compound & symmetry & case & theory & remark & result \\
\hline
AlAuO$_2$ & P4/mmm, No. 123 & - & r²SCAN+D3(BJ) & doubtful: the average over energy may be far from the value at the Fermi level itself, and can even change the other way & density of states within about 0.2 eV of the Fermi level 0.397 states/eV per atom \\
hafnium silicon telluride (HfSiTe) & P4/nmm, No. 129 & - & vdW-DF-cx & - & density of states within about 0.2 eV of the Fermi level 0.201 states/eV per atom \\
NbHfPb$_2$O$_6$ & P4/mmm, No. 123 & shear strain of +6.75% between the [110] and [001] directions & DFT (PBE) & - & density of states within about 0.2 eV of the Fermi level 0.304 states/eV per atom; energy relative to the unstrained cell 4.426 meV/atom; shear stress 2.441 GPa \\
GeSi$_3$C$_6$ & Cm, No. 8 & ε$_{biax}$ = -2% in the (001) plane & GFN1-xTB (tight binding) & doubtful: it relaxed to a cell whose proportions differ from the given one's by over 8% & density of states within about 0.2 eV of the Fermi level 0.343 states/eV per atom; energy relative to the unstrained cell 6.703 meV/atom; mean in-plane stress, positive in tension -5.657 GPa \\
ditantalum boride (Ta$_2$B) & I4/mcm, No. 140 & - & DFT (PBEsol) & - & density of states within about 0.2 eV of the Fermi level 0.472 states/eV per atom \\
PtNiTe2 & R3m & - & r2SCAN meta-GGA & - & density of states within about 0.2 eV of the Fermi level 0.474 states/eV per atom; mean Fermi velocity 7.266 10⁵ m/s \\
BaSrNb2O6 & Fm-3m & -2.25% biaxial strain in the (001) plane & DFT (PBE) & - & density of states within about 0.2 eV of the Fermi level 0.238 states/eV per atom; energy relative to the unstrained cell 18.05 meV/atom; mean in-plane stress, positive in tension -9.578 GPa \\
Sn$_2$Ni$_2$CuAg$_3$ & Pm, No. 6 & - & r2SCAN meta-GGA & doubtful: the average over energy may be far from the value at the Fermi level itself, and can even change the other way & density of states within about 0.2 eV of the Fermi level 0.413 states/eV per atom \\
Ba2SrSi6 & P-3m1 & -1.5% biaxial strain in the (10-10) plane & DFT (PBEsol) & - & density of states within about 0.2 eV of the Fermi level 0.326 states/eV per atom; energy relative to the unstrained cell 3.760 meV/atom; mean in-plane stress, positive in tension -1.567 GPa \\
NbW2MoC4 & Cmm2 & - & rSCAN & - & density of states within about 0.2 eV of the Fermi level 0.352 states/eV per atom \\
BiInZr$_2$Te$_2$ & P$\bar{4}$m2, No. 115 & - & MS2 & doubtful & density of states within about 0.2 eV of the Fermi level 0.222 states/eV per atom \\
Al$_2$CuNi & P4/mmm, No. 123 & ε$_{biax}$ = -2% in the (001) plane & DFT (PBE) & - & density of states within about 0.2 eV of the Fermi level 0.221 states/eV per atom; mean Fermi velocity 8.930 10⁵ m/s; energy relative to the unstrained cell 4.847 meV/atom; mean in-plane stress, positive in tension -3.027 GPa \\
MoTiHfN$_3$ & P3m1, No. 156 & - & r2SCAN meta-GGA & - & density of states within about 0.2 eV of the Fermi level 0.459 states/eV per atom \\
ScTaSbP & P-6m2 & +2.4% uniaxial strain along [1-100], other dimensions held & DFT (PBE) & - & density of states within about 0.2 eV of the Fermi level 0.402 states/eV per atom \\
Fe$_2$BiLaO$_6$ & R3, No. 146 & non-spin-polarized & revTPSS & - & density of states within about 0.2 eV of the Fermi level 1.299 states/eV per atom \\
Pt2Ni2SiGe3 & Pm & +2.4% uniaxial strain along [010] & RPBE & - & density of states within about 0.2 eV of the Fermi level 0.329 states/eV per atom \\
TiZrRuN$_3$ & P3m1, No. 156 & - & DFT (PBEsol) & - & density of states within about 0.2 eV of the Fermi level 0.386 states/eV per atom \\
MoN & P63/mmc & - & PBE+D2 & - & density of states within about 0.2 eV of the Fermi level 0.399 states/eV per atom \\
VHfO$_4$ & Cmmm, No. 65 & cell parameters taken from TiVO$_4$ & DFT (PBE) & - & density of states within about 0.2 eV of the Fermi level 0.583 states/eV per atom; spin polarisation near the Fermi level 99.99 %; largest spin moment on one atom 0.971 μB \\
Sn$_4$SiGe$_5$ & Imm2, No. 44 & - & rev-vdW-DF2 & - & density of states within about 0.2 eV of the Fermi level 0.105 states/eV per atom \\
TiTaCoAl3 & Amm2 & +2.25% biaxial strain in the (010) plane, other dimensions held & vdW-DF-cx & - & density of states within about 0.2 eV of the Fermi level 0.490 states/eV per atom; energy relative to the unstrained cell 14.10 meV/atom; mean in-plane stress, positive in tension 6.404 GPa \\
Ni$_3$CoSi$_4$ & Pm, No. 6 & - & DFT-LDA & - & density of states within about 0.2 eV of the Fermi level 0.262 states/eV per atom \\
TiSiCSn & Pmn2$_1$, No. 31 & - & DFT-LDA & - & density of states within about 0.2 eV of the Fermi level 0.589 states/eV per atom \\
HfNbSi2 & Pmmm & - & DFT (PBE) & - & density of states within about 0.2 eV of the Fermi level 0.536 states/eV per atom; mean Fermi velocity 5.369 10⁵ m/s \\
FeSbTe$_4$ & P2/m, No. 10 & shear strain of +5.4% between the [010] and [001] directions & DFT (PBE) & - & density of states within about 0.2 eV of the Fermi level 0.576 states/eV per atom \\
InCdAg$_2$ & Pmm2, No. 25 & - & DFT-LDA & - & density of states within about 0.2 eV of the Fermi level 0.273 states/eV per atom; mean Fermi velocity 11.31 10⁵ m/s \\
Rh$_2$LaAs$_2$ & P4/nmm, No. 129 & (001)-plane biaxial strain: +1.5%, cell clamped out of plane & PW91 & - & density of states within about 0.2 eV of the Fermi level 0.752 states/eV per atom \\
InPd & Pm$\bar{3}$m, No. 221 & ε$_{biax}$ = +3% in the (001) plane & LAK & - & density of states within about 0.2 eV of the Fermi level 0.340 states/eV per atom; energy relative to the unstrained cell 8.108 meV/atom; mean in-plane stress, positive in tension 2.421 GPa \\
Ru$_2$NbTa & I4/mmm, No. 139 & pressure: 10 GPa & LAK & - & density of states within about 0.2 eV of the Fermi level 0.978 states/eV per atom; mean Fermi velocity 4.306 10⁵ m/s \\
antifluorite magnesium plumbide & - & pressure: 4 GPa & DFT (PBE) & - & density of states within about 0.2 eV of the Fermi level 0.080 states/eV per atom \\
TaRu & P4/mmm & +2.4% uniaxial strain along [100] & MS2 & - & density of states within about 0.2 eV of the Fermi level 1.022 states/eV per atom; mean Fermi velocity 4.645 10⁵ m/s \\
orthorhombic AuITe$_{2}$ & Pmma & - & DFT-LDA & doubtful & density of states within about 0.2 eV of the Fermi level 0.126 states/eV per atom \\